According to ωB97X-D3(BJ), the entrance-channel complex of gas-phase protonolysis, ZnCl2 + CH3CH(CH3)OH → Zn(CH3CH(CH3)O)Cl + HCl (singlet state) has a Zn–Cl distance (bond broken in the reaction) of 2.14 Å, a Mayer bond order (MBO) of the Zn–Cl bond cleaved during the reaction of 1.01, a H–O distance (bond broken in the reaction) of 0.97 Å, a Mayer bond order (MBO) of the H–O bond cleaved during the reaction of 0.95, a Zn–O distance (bond formed in the reaction) of 2.08 Å and a Zn-O Mayer bond order (bond formed by the reaction) of 0.30.